crystal & space group & case & functional & remark & result \\
\hline
SiH2(NEt2)2 adsorbed on bare bixbyite In2O3(111) & - & intact molecule, surface coverage 0.56 nm^-2 & r2SCAN+rVV10 & not checked against measurements; at best metastable, as a reacted form is lower in r2SCAN+rVV10 & adsorption energy (negative if bound) -2.18 eV \\
amorphous In-Ga-Zn oxide (In:Ga:Zn = 3:2:1) & - & In atom (bonded to 5 O; 3.52 Å from the defect) at an O vacancy holding one H (charge +1; as H on metal; the missing O was bonded to 3 In; nearest metals In at 2.0 Å, In at 2.5 Å, In at 3.2 Å, In at 3.3 Å and Ga at 3.5 Å) & DFT-r2SCAN & such values missed their lab check, which had only other elements; a learned potential made the glass & quadrupole coupling C_Q of ¹¹⁵In -127 MHz; field-gradient asymmetry η 0.65 \\
scandium and hydrogen co-doped monoclinic ZrO₂ (P21/c) with cation-site and anion-site dopant fractions of 6.25% and 3.12% respectively & - & unstressed, disorder represented by a single Zr₃₀Sc₂O₆₂H₂ quasirandom cell & DFT-r2SCAN & not checked against measurements & shortest edge of the pseudocubic cell 5.156 Å; middle edge of the pseudocubic cell 5.207 Å; longest edge of the pseudocubic cell 5.330 Å \\
amorphous multicomponent oxide with In, Ga and Zn cations in a mole ratio of 2:1:3 & - & O atom (neighbours Ga at 1.90 Å (which has 4 O), Zn at 1.91 Å (4 O), In at 2.08 Å (5 O); 3.68 Å from the defect) at interstitial H (charge -1; as H on metal; nearest metals Zn at 1.7 Å, Ga at 1.8 Å, In at 2.6 Å, Ga at 3.0 Å and Zn at 3.0 Å) & LAK ΔSCF on r2SCAN geometries & not checked against measurements; a learned potential made the glass; usually not the lowest form at this charge; without the cell's charged background, about 0.2 eV higher per unit of positive charge & core-level O 1s binding-energy shift (relative to its element's mean in the defect-free film) -0.25 eV \\
4H-SiC & P63mc & P on Si's site next to interstitial N, in its lowest form at each charge & DFT-r2SCAN & the pair may not be bound; not checked against measurements & lowest principal value of the elastic dipole (positive if it expands the crystal) (charge +2, Fermi level at the valence band top) 1.7 eV; middle principal value of the elastic dipole (positive if it expands the crystal) (charge +2, Fermi level at the valence band top) 7.8 eV; highest principal value of the elastic dipole (positive if it expands the crystal) (charge +2, Fermi level at the valence band top) 26.7 eV \\
rutile GeO2 & P42/mnm & Ga on Ge's site next to N on O's site, in its lowest form at each charge & DD-r2SCAN & depends on the cell's size; not checked against measurements & relaxation volume (charge +4, Fermi level at the valence band top) 16.7 Å³; relaxation volume (charge +4, Fermi level at the conduction band bottom) 50.1 Å³; slope of the formation energy with tensile biaxial strain in the (001) plane (charge +4, Fermi level at the valence band top) -429 meV/%; slope of the formation energy with tensile strain under uniaxial stress along [100] (charge +4, Fermi level at the valence band top, minimum over orientations) -184 meV/%; slope of the formation energy with tensile strain under uniaxial stress along [100] (charge +4, Fermi level at the valence band top, maximum over orientations) -40 meV/% \\
In-Zn-O in the amorphous phase (In:Zn at. ratio 1:5) & - & Zn atom (bonded to 4 O; 3.11 Å from the defect) at an O vacancy holding one H (charge +1; as H on metal; the missing O was bonded to 4 Zn; nearest metals Zn at 1.9 Å, Zn at 2.0 Å, Zn at 2.1 Å, Zn at 3.1 Å and Zn at 3.1 Å) & DFT-r2SCAN & such values missed their lab check; a learned potential made the glass & quadrupole coupling C_Q of ⁶⁷Zn -8.3 MHz; field-gradient asymmetry η 0.85 \\
Hf1 O2 & No. 29 & Sc replacing Hf paired with Si replacing Hf, charge 0, spin 1/2, about C1 symmetry, nucleus: Hf with 7 O at 2.05 to 2.37 Å, 3.57 Å from the atom with the most spin & DFT-HSE06 & a lower, rearranged state exists; the electron may be partly the host's own; the isotropic part lacks core polarization & isotropic ¹⁷⁷Hf hyperfine coupling a -4.07 MHz; axial ¹⁷⁷Hf hyperfine coupling b (A∥ = a + 2b) 0.13 MHz \\
C & No. 227 & substitutional Al paired with substitutional Al, charge +1, spin 1/2, about Cs symmetry, nucleus: C with 4 C at 1.53 to 1.54 Å, 2.4 Å from the atom with the most spin, mean of 2 alike & r2SCAN on HSE06 geometries & - & net spin on the atom (in its Voronoi cell) 0.033 electrons \\
the reaction Ta(CH3)2(NH2)Cl2* + H* → Ta(CH3)(NH2)Cl2* + CH4* on N-terminated ε-TaN(10-11) & - & - & optB88-vdW//rev-vdW-DF2 & the same calculation in rev-vdW-DF2 missed its lab check; a bond is so stretched that an adsorbate may be little more than its pieces; the barrier may be far too high, as the path may not begin at the reactant's lowest pose & activation barrier from the separately adsorbed reactants 1.59 eV \\
zinc-blende GaP & F-43m & interstitial C, charge +1, 1 unpaired electron, no free-carrier scattering, 1e20 defects/cm³, 300 K, relaxation-time approximation & HSE06 (partly with r2SCAN force constants) + T-matrix and Boltzmann transport & the same calculation in r2SCAN missed its lab check on dopants that give free carriers; the defect's scattering is probably a little low; leaves out scattering by the defect's spin or reorientation; from a small supercell, whose images affect the defect strongly & phonon frequency (below which 50% of the heat is carried) 1.4 THz; phonon mean free path (below which 50% of the heat is carried) 580 nm \\
(111)-oriented BaF₂ surface & - & ligand transfer F* + BCl3 → Cl* + BFCl2, which hands Cl to a top Ba atom (originally bonded to 7 F), simulation cell with a 1.48 nm² cross-section parallel to the surface & transition-state theory on ωB97M-V//r2SCAN+rVV10 & r2SCAN+rVV10 missed its lab check on barriers; a lower path may exist; the products lie above the transition state; the saddle may be that of another motion & log10 of the rate constant of crossing the barrier in s⁻¹ (from the adsorbed state, 150 °C) 7.4; log10 of the rate constant of crossing the barrier in s⁻¹ (from the adsorbed state, 250 °C) 8.5; log10 of the rate constant of crossing the barrier in s⁻¹ (from the adsorbed state, 350 °C) 9.3 \\
H-covered 2×2 Al₀.₂₅Ga₀.₇₅N(0001) with adsorbed N adatoms & - & reaction Mg(C5H5)2(g) + H* → MgC5H5* + C5H6(g) (exchange with a surface group; the molecule's C atom bonds to the surface group's H atom, and the rest of the molecule stays on the surface) at a surface N adatom, cell cross-section 1.04 nm² parallel to the surface & ωB97M-V//r2SCAN+rVV10 & not checked against measurements; a higher saddle may lie on the way; one random arrangement of the alloy; the saddle covers only a later part of the step; the saddle covers only part of the step & reverse barrier (from the adsorbed products) 0.77 eV \\
amorphous Ga₂O₃ & - & O atom (neighbours Ga at 1.83 Å (which has 4 O), Ga at 1.89 Å (6 O), Ga at 2.07 Å (5 O)), quenched structure 7, no defects, broadening of 1 eV, energy axis shifted so the ZnO peak matches experiment & LAK with a full core hole on r2SCAN geometries & such values missed their lab check; a learned potential made the glass & onset of the O K-edge absorption (where the cross-section reaches 0.25 Mb) 532.20 eV; centroid of the O K-edge absorption (over 528 to 548 eV) 538.93 eV; peak energy of the O K-edge absorption (1st of 3 peaks) 534.1 eV; peak energy of the O K-edge absorption (2nd of 3 peaks) 539.5 eV; peak energy of the O K-edge absorption (3rd of 3 peaks) 546.4 eV \\
dried amorphous SiO2, with strained, exposed Si and 1.4 free OH per nm² & - & surface O atom (bonded to 2 Si, and to Zr of the adsorbate; 0.6 Å below the adsorbate-free surface's top heavy atom) beside intact adsorbed ZrCp(NMe2)3, coverage 0.69 per nm² & r2SCAN ΔSCF on r2SCAN+rVV10 geometries & its lab check passed, but had no case like this; one small patch, and a learned potential made the glass; the surface is metastable, as it has a lower form; partly dissociated, with a bond stretched by over 18%; at best metastable, as a reacted form is lower & core-level O 1s binding energy (from the vacuum level of the adsorbate-free surface, calibrated to one measured line) 537.07 eV; core-level O 1s binding-energy shift (relative to the substrate's own line) -1.10 eV; initial-state part of the O 1s shift (relative to the substrate's own line) -0.11 eV; final-state (screening) part of the O 1s shift (relative to the substrate's own line) -0.99 eV \\
hydrogen interstitial (H_i) in amorphous InGaZnO₄ & - & structure 6, 168 atoms per cell & HSE06 + transition-state theory with r2SCAN prefactors & a learned potential made the glass; the activation energy is too high, to judge by measurements & log10 of the defect's diffusivity in cm²/s (charge +1, at 100 °C) -19.0; log10 of the defect's diffusivity in cm²/s (charge +1, at 200 °C) -15.3; log10 of the defect's diffusivity in cm²/s (charge +1, at 300 °C) -12.9; log10 of the defect's diffusivity in cm²/s (charge +1, at 400 °C) -11.2 \\
Ga-Zn-O in the amorphous phase (Ga:Zn at. ratio 2:1) & - & Zn atom (bonded to 4 O; 2.46 Å from the defect) at an O vacancy holding two H (charge +2; as one H on metal and a hydroxyl; the missing O was bonded to 2 Ga and 2 Zn; nearest metals Ga at 1.7 Å, Ga at 2.3 Å, Zn at 2.4 Å, Zn at 2.5 Å and Ga at 3.5 Å) & LAK on r2SCAN geometries & such values missed their lab check; a learned potential made the glass & quadrupole coupling C_Q of ⁶⁷Zn 48.7 MHz \\
W(110), with half a layer of O in threefold hollows (2×1) & - & surface O atom (bonded to 3 W, and to Ti of the adsorbate; 0.1 Å above the adsorbate-free surface's top heavy atom; one of 2 alike) beside the adsorbed product of the step Ti(NMe2)4 → Ti(NMe2)3* + NMe2*, coverage 0.88 per nm² & r2SCAN+rVV10 & the product may have lower forms & shortest bond length O-W 2.04 Å; longest bond length O-W 2.19 Å; bond length O-Ti (to the adsorbate) 2.11 Å \\
clean TiN(100) & - & C atom (bonded to H, 2 C and Mg; one of 6 alike) of intact adsorbed MgCp2, coverage 0.86 × 10¹⁴ cm⁻² & PBEsol ΔSCF on r2SCAN+rVV10 geometries & its lab check passed, but had no case like this; partly dissociated, with a bond stretched by over 18%; the hole is probably overscreened in this small cell; a charge-transfer final state, so the main line may lie higher & core-level C 1s binding energy (from the Fermi level, calibrated to one measured line) 285.35 eV \\
RhAl & Pm-3m & Mo migration by the vacancy mechanism, on Al's site, paired with a vacancy of Al & PBEsol on r2SCAN geometries & not checked against measurements & solute-vacancy binding energy (positive if they attract) 0.10 eV \\
Ga1 N1 & - & F replacing N paired with Sc replacing Ga, lowest-energy structure taken separately for each charge & DFT-HSE06 & it may have changed its form; not checked against measurements & transition level above the valence band top at +2% biaxial strain in the (001) plane (+2/0) 2.538 eV \\
gaseous HC3N & - & name: cyanoacetylene & binary-encounter-Bethe (BEB) theory on G0W0 levels//ωB97X-D3(BJ) & not checked against measurements & electron energy at the peak of the ionization cross section 80 eV \\
gaseous Ni(CO)2(SMe2) & - & name: dicarbonyl(dimethyl sulfide)nickel & G0W0@ωB97X-D3(BJ)//ωB97X-D3(BJ) & not checked against measurements & binding energy of occupied level 13 (counted from the highest, with levels of like energy grouped) 15.2 eV; binding energy of occupied level 14 (counted from the highest, with levels of like energy grouped) 15.3 eV; binding energy of occupied level 15 (counted from the highest, with levels of like energy grouped) 15.9 eV; binding energy of occupied level 16 (counted from the highest, with levels of like energy grouped) 16.0 eV; binding energy of occupied level 17 (counted from the highest, with levels of like energy grouped) 18.4 eV; binding energy of occupied level 18 (counted from the highest, with levels of like energy grouped) 20.3 eV \\
Ge(100)-(2×1), with one H on each dimer atom & - & etch step (*Ge)2(*GeH)Ge• + NF3(g) → (*Ge)2(*GeH)GeF + NF2(g) (the dangling bond taking F from NF3), 1.28 nm² cell & transition-state theory on r2SCAN+rVV10 & this method missed its lab check on barriers; semilocal DFT tends to lower or remove radicals' barriers & log10 of the rate of crossing the barrier in s⁻¹ (from the gas at 1 Torr, per free site, 25 °C) 2.3; log10 of the rate of crossing the barrier in s⁻¹ (from the gas at 1 Torr, per free site, 250 °C) 2.7; log10 of the rate of crossing the barrier in s⁻¹ (from the gas at 1 Torr, per free site, 600 °C) 3.1; log10 of the rate constant of crossing the barrier in s⁻¹ (from the adsorbed state, 25 °C) 10.2; log10 of the rate constant of crossing the barrier in s⁻¹ (from the adsorbed state, 250 °C) 11.3 \\
N1 Nb1 & No. 225 & under (111)[-1-12] shear, all other stress components relaxed & DFT-PBEsol & not checked against measurements; in r2SCAN the structure is unstable, or nearly so, even before it's strained; earlier instabilities weren't tested & engineering shear strain at the peak stress 30.2 % \\
monoclinic ZrO2 & P21/c & Mg on Zr's site next to interstitial H, charge 0, spin 1/2, about C1 symmetry, nucleus: Zr with 7 O at 2.08 to 2.19 Å, 2.08 Å from the atom with the most spin & PBEsol on HSE06 geometries & this charge is never the stable one; the isotropic part is numerically unsure by about 3 MHz; the isotropic part lacks core polarization & isotropic ⁹¹Zr hyperfine coupling a 10.6 MHz \\
Al1 N1 & - & Ga replacing Al paired with Li replacing Al, charge 0, spin 1, about Cs symmetry, nucleus: Ga with 4 N at 1.92 to 1.95 Å, part of the defect, 3.17 Å from the atom with the most spin & r2SCAN on HSE06 geometries & the isotropic part lacks core polarization; in a test radical the isotropic part was over 25% off the all-electron value & isotropic ⁶⁹Ga hyperfine coupling a -45.6 MHz; axial ⁶⁹Ga hyperfine coupling b (A∥ = a + 2b) -0.76 MHz \\
the reaction Ru(CH3)Cp(CO)2* → Ru(CH3)Cp(CO)* + CO* on Ru(0001) precovered with 10.1 H per nm² & - & 1.59 nm² cell & harmonic transition-state theory on r2SCAN+rVV10//rev-vdW-DF2 & the same calculation in rev-vdW-DF2 missed its lab check on clean surfaces' barriers; the search may have missed a lower arrangement of the layer; may be too fast, as any rise to the separated fragments isn't counted & log10 of the forward rate constant in s⁻¹ (200 °C) 10.4; log10 of the forward rate constant in s⁻¹ (300 °C) 10.9; log10 of the forward rate constant in s⁻¹ (400 °C) 11.2; log10 of the reaction probability per collision from the gas (300 °C, if the layer doesn't block it) 0.0 \\
SiICH3 adsorbed on Si-terminated C49-TiSi2(021) (axes a < c < b) & - & - & r2SCAN+rVV10//rev-vdW-DF2 & the same calculation in rev-vdW-DF2 missed its lab check; some starts fell apart, so it may be short-lived & formation energy (against CH4(g), SiH4(g), HI(g) and H2(g)) -1.48 eV \\
ordered Mg₀.₇₅Cd₀.₂₅Te & No. 215 & Si replacing Te, atomically ordered alloy & G0W0@r2SCAN + r2SCAN+rVV10 relaxation energies & spin-orbit coupling matters here, and is left out; a charge may not be stable; an unsure finite-size correction; the host's gap may be too narrow; not converged with the cell's size; not checked against measurements & transition level above valence band (+4/+2) 0.40 eV \\
MoF₆_ad on the Si termination of tetragonal MoSi₂(112) already bearing I adatoms at an areal density of 4.8 nm⁻² & - & 1.24 nm² of surface per periodic cell & rev-vdW-DF2 & this method missed its lab check on clean surfaces; the surface itself rearranges; the layer rearranges into a higher form than its reference, and a lower one may exist; a ligand has nearly left the adsorbed molecule & adsorption energy (negative if bound) -1.03 eV; change in adsorption energy from the clean surface (positive if weaker) 1.44 eV \\
the reaction WO2Cl* → WO2* + Cl* on Si-terminated tetragonal WSi2(112) precovered with 12.9 O per nm² & - & 1.24 nm² cell & harmonic transition-state theory on r2SCAN+rVV10//rev-vdW-DF2 & the same calculation in rev-vdW-DF2 missed its lab check on clean surfaces' barriers; the surface itself rearranges; the layer rearranges into a higher form than its reference, and a lower one may exist; the saddle has no imaginary mode on a rigid slab; may include a further rebuilding of the surface & log10 of the forward rate constant in s⁻¹ (200 °C) 8.9; log10 of the forward rate constant in s⁻¹ (300 °C) 9.5; log10 of the forward rate constant in s⁻¹ (400 °C) 9.9; log10 of the backward rate constant in s⁻¹ (300 °C, per site at unit coverages) 9.9 \\